Calculated properties

[HSE06 hybrid DFT] epsilon-Au3In (remark: without LO-TO splitting): maximum zone-center phonon frequency (no LO-TO splitting) = 149 cm^-1
[GGA-PBEsol] cubic SrMg4Sc (F-43m), +2.4% strain applied along the [110] axis: mean density of states in a window of roughly ±0.2 eV centred on E_F = 0.889 states/eV per atom, strain-induced change in total energy = 2.689 meV/atom, uniaxial stress (tension positive) = 1.249 GPa
[HSE06 hybrid DFT] rhombohedral Mg2GaBiO6 (R3), ε_biax = -3% in the (10-10) plane: atomic volume = 10.5 Å^3/atom
[MS-PBEl] CoIr3Sb4Te4 (R3): atomic volume = 21.4 Å^3/atom
[SCAN+rVV10] monoclinic Ca4Sn2SeS7 (Pm): calculated lowest direct bandgap = 1.056 eV
[r2SCAN meta-GGA] hexagonal MoCo3 (P63/mmc), fixed MoRh3 cell (remark: doubtful): mean density of states in a window of roughly ±0.2 eV centred on E_F = 1.671 states/eV per atom, spin polarization near the Fermi level = 0.77 %, highest spin magnetic moment among all atomic sites = 1.599 μB
[vdW-DF-cx] Ti2HfNi (P4/mmm): formation energy = -0.19 eV/atom
[r2SCAN meta-GGA] cubic ScCuIn (F-43m): resistivity ρ at 300 K = 45.7 μΩ cm
[SOGGA11] hexagonal IrCuAl2 (P-6m2) (remark: without LO-TO splitting): maximum zone-center phonon frequency (no LO-TO splitting) = 349 cm^-1
[r2SCAN meta-GGA] orthorhombic MoRu3RhAl3 (Amm2): ρ_calc = 8.858 g cm⁻³, average distance from each atom to its closest neighbor = 2.585 Å, unit cell dimension a = 4.266 Å, unit-cell edge length b = 8.496 Å, c = 6.030 Å, ⟨d_NN⟩ (Mo site, 14-fold coordination) = 2.785 Å
[r2SCAN meta-GGA] tetragonal MgCdSe2 (P-4m2), (100) in-plane biaxial strain of +1.5%, no out-of-plane cell relaxation (remark: without LO-TO splitting): maximum zone-center phonon frequency (no LO-TO splitting) = 306 cm^-1
[r2SCAN+rVV10] rhombohedral Na2PbGeCl6 (R3): m_e* = 0.93 mₑ
[HSE06 hybrid DFT] tetragonal Rb3CdH5 (I4/mcm): calculated lowest direct bandgap = 4.242 eV
[GGA-PBEsol] orthorhombic Zr3NiN (Cmcm): B_0 = 169 GPa
[PET-OMat-S (machine-learned potential)] tetragonal LaRhAl4Si2 (P4/mmm) (remark: without LO-TO splitting): maximum zone-center phonon frequency (no LO-TO splitting) = 426 cm^-1
[r2SCAN meta-GGA] orthorhombic In3Al2P4Sb (Imm2), +0.8% strain applied along the [100] axis: atomic volume = 25.3 Å^3/atom